Crystal; Symmetry; System; Theory; Remark; E_f [eV per atom]
MgLa6Al; P4/mmm; -; r2SCAN meta-GGA; -; -0.13
BaCrSi3O9; P-6c2; -; PBE+U; -; -3.04
LaTiO3; I4/mcm; -; DFT (PBE); -; -3.19
GaAlAs2; P3m1; -; DFT (PBE); -; -0.41
TiPt2NiSi4; Pm; -; r²SCAN+rVV10; doubtful: it includes the strain energy of another functional's geometry; -0.55
InB5As2Sb4; P3m1; -; MS2; doubtful: it includes the strain energy of another functional's geometry; 0.30
CdZnSn2O6; R3; -; DFT (PBE); doubtful: it includes the strain energy of another functional's geometry; -1.29
Ta3Mo5; Pmmm; -; BLYP; doubtful: it includes the strain energy of another functional's geometry; -0.10
Al2SbAs; Ima2; -; DFT (PBEsol); -; -0.24
InGaAl2P4; P3m1; P3m1 order with 10% unlike pairs; DFT (PBE); doubtful: it includes the strain energy of another functional's geometry; -0.45
Co3Pt3C; Fd-3m; -; DFT (PBE); -; 0.26
Sc4C3; R-3m; -; PET-OMat-S (machine-learned potential); -; -0.38
TaMoS4; P-6m2; -; revPBE; doubtful: it includes the strain energy of another functional's geometry; -0.84
Mg3Zn4O7; R3m; R3m order with 14% unlike pairs; DFT (PBEsol); -; -1.99
MgGe3Zn2O6; P3m1; -; vdW-DF-cx; doubtful: it includes the strain energy of another functional's geometry; -1.35
ZrTiNi2Si4; Pm; -; DFT-LDA; -; -0.67